DFT results

B2GP-PLYP-D3(BJ)//ωB97X-D3(BJ) predicts that gaseous MoCl3(OMe) (name: trichloro(methoxo)molybdenum) (remark: not checked against measurements) has a vertical ionization energy of 8.11 eV, an AIE of 7.84 eV, an electron affinity at the fixed neutral geometry of 1.26 eV, an adiabatic EA of 2.24 eV and a vertical detachment energy of the anion of 3.08 eV. HSE06 on r2SCAN geometries predicts that an In atom (bonded to 5 O; to 4 O without the defect; 3.80 Å from the defect) at an O vacancy holding two H (charge +2; as one H on metal and a hydroxyl; the missing O was bonded to 3 In; nearest metals In at 1.9 Å, In at 2.1 Å, In at 2.3 Å, In at 3.1 Å and Ga at 3.3 Å) in a-In–Ga–Zn–O with cation ratio In:Ga:Zn = 2:1:1 (remark: such values missed their lab check, which had only other elements; a learned potential made the glass) has a quadrupole coupling constant C_Q of ¹¹⁵In of 137 MHz. ωB97M-V without VV10//ωB97X-D3(BJ) gives gaseous Cu(NH2)2 (name: diamidocopper) (remark: not checked against measurements) a rotationally averaged electronic polarisability in the static limit of 10.6 Å3. ωB97M-V/C-PCM//B3LYP-D4 predicts that the bond-breaking attack of water aided by F⁻ on the Si–Si bond of the Si model cluster Si(SiH$_{3}$)$_{2}$(OH)-SiH$_{3}$ in aqueous solution (extra explicit H2O: 3, etchant: 1 mol/L, pathway: direct, no adduct) (remark: this method missed its lab check) has a relative Gibbs energy of the pre-reactive complex (25 °C, separated reactants as zero) of 16.3 kJ/mol, a G(TS1) − G(separated reactants) for Si–O formation, Si–Si cleavage and H transfer at 25 °C of 75.6 kJ/mol, an intermediate free energy referenced to the free reactants (bond broken, entering group bonded to the centre, 25 °C) of 59.5 kJ/mol, a G(TS2) − G(separated reactants) for H transfer at 25 °C of 65.5 kJ/mol and a free energy of the product complex with respect to the isolated reactants at 25 °C of -75.1 kJ/mol. r2SCAN predicts that the C40-NbSi$_{2}$(0001)/Cl (6.7 nm⁻²)/C40-NbSi$_{2}$(0001) structure (bottom-to-top order, close-packed directions parallel) (remark: an idealized interface) has a net Bader charge per unit area of the Cl of -4.4 e/nm². PBE0-D3(BJ)//ωB97X-D3(BJ) gives H atom loss from gaseous SiH(NH$_{2}$)$_{3}$ to form Si(NH$_{2}$)$_{3}$ (remark: not checked against measurements) a BDE(0 K) of 3.83 eV. scalar-relativistic r2SCAN gives an isolated pair of neutral Na and Cr atoms (lowest electronic state found, positive if the Cr end is positive) a dipole moment with the atoms 1 Å apart of -1.69 D, a dipole moment with the atoms 1.1 Å apart of -1.54 D, a dipole moment with the atoms 1.2 Å apart of -3.37 D, a dipole moment with the atoms 1.3 Å apart of -3.58 D, a dipole moment with the atoms 1.4 Å apart of -2.95 D and a dipole moment with the atoms 1.5 Å apart of -2.41 D. r2SCAN+rVV10 predicts that perovskite-type LaLuO$_{3}$ (film orientation: (001), biaxial strain: -2%, SG: P21/m, axes: pseudocubic, a ≤ b) (remark: not checked against measurements) has a lattice parameter a of 4.067 Å, a b lattice parameter of 4.067 Å, a c of 4.225 Å, a unit-cell volume per formula unit (V/Z) of 69.85 Å3, a mean angle subtended at a shared anion by adjacent octahedral cations of 143.0 ° and a maximum lattice angle deviation from 90° of 1.6 °. r2SCAN predicts that Cl on Al's site in Al5Mo in R-3c (the 12c Al site) has a relaxation volume in a 192-site supercell of 8.2 Å3, a distance from the point-defect atom to the closest aluminum atom of 2.37 Å and an off-centre displacement of the Cl defect atom from its site of 0.62 Å. r2SCAN+rVV10//rev-vdW-DF2 gives CH3NC(CH3)NCHO adsorbed on Cu(111) (remark: the same calculation in rev-vdW-DF2 missed its lab check) a formation energy w.r.t. CH$_{4}$(g) + NH$_{3}$(g) + H$_{2}$O(g) + H$_{2}$(g) of 4.77 eV. ωB97X-D3(BJ) gives gaseous Ru(CO)4(NCMe)⁻ (doublet, in loosely held pieces, anion of: (acetonitrile)tetracarbonylruthenium) a minimum Ru-C distance of 1.856 Å and a Ru–N interatomic distance of 6.506 Å. rev-vdW-DF2 predicts that an adsorbate layer of CH$_{3}$ on NiSi$_{2}$(111) with Si termination (surface cell area 1.15 nm²) has a Φ at 0.9 adsorbates per nm² of 4.59 eV, a mean net charge per adsorbate from Bader analysis, coverage 0.9 per nm² of -0.62 e, a Φ at 3.5 adsorbates per nm² of 4.28 eV, a mean net charge per adsorbate from Bader analysis, coverage 3.5 per nm² of -0.63 e, a Φ at 5.2 adsorbates per nm² of 4.17 eV and a mean net charge per adsorbate from Bader analysis, coverage 5.2 per nm² of -0.63 e.